Calculated properties

1. bare Cu(111), reaction MoO2Cl2 → MoO2Cl* + Cl*, 0.88 nm² cell: r2SCAN+rVV10 d_TS(Mo–Cl) of the bond cleaved in the reaction 3.19 Å, lower bound on ν_imag of the transition state 89 1/cm, ΔZPE‡ relative to the separated reactants -0.01 eV